Compound  Space group  Case  Method  Remark  Result
cubic Al2RhLi  Fm-3m, #225  lattice fixed to that of LiRhGa2  PBEsol  -  density of states within about 0.2 eV of the Fermi level 0.371 states/eV per atom; mean Fermi velocity 8.174 10⁵ m/s; shear modulus (Hill average) 63.98 GPa; Young's modulus (Hill average) 164.3 GPa; elastic constant C11 168.2 GPa; elastic constant C12 106.0 GPa
rhombohedral V2SrB2O7  R32, #155  -  PBE+U  -  lattice constant a 5.082 Å; lattice constant c 25.81 Å
monoclinic ZrSi2N4  Pm, #6  -  PBEsol  -  mean distance from the Zr site to its 4 nearest neighbours 2.022 Å
rhombohedral Nb4HfC5  R-3m, #166  biaxially strained by +1.2% in the (0001) plane  PBE  -  strain normal to the (0001) plane -0.760 %
Zr7NiSi8  Pm  on the lattice of Ti7NiSi8  PBEsol  -  density of states within about 0.4 eV of the Fermi level 0.444 states/eV per atom
orthorhombic ZrHf3O8  Amm2, #38  under uniaxial strain of +1.6% in the [100] direction  PBEsol  -  energy relative to the unstrained cell 2.034 meV/atom; uniaxial stress, positive in tension 3.810 GPa
hexagonal GaV6ScGe5  P-6m2, #187  -  PBE  -  formation energy -0.41 eV/atom
rhombohedral Ge2SSe  R-3m, #166  -  rev-vdW-DF2  -  elastic Debye temperature 362.9 K
rhombohedral Co3MnLi4O8  R-3m, #166  biaxially strained by -3% in the (0001) plane  PBE  -  lattice constant a 5.550 Å; lattice constant c 14.36 Å; density 5.038 g/cm³; mean distance to the nearest neighbour 1.962 Å; shortest distance from Co to its first shell of neighbours 1.922 Å; longest distance from Co to its first shell of neighbours 1.931 Å
tetragonal MoCrO6  P4/mmm, #123  -  PBEsol  -  volume 12.6 Å³/atom
tetragonal MnPbSe2  I4_1/amd, #141  -  SevenNet-0 (machine-learned potential)  -  formation energy -0.47 eV/atom
trigonal VInC2  P3m1, #156  under uniaxial strain of +2% in the [0001] direction  PBE  doubtful  density of states within about 0.2 eV of the Fermi level 0.367 states/eV per atom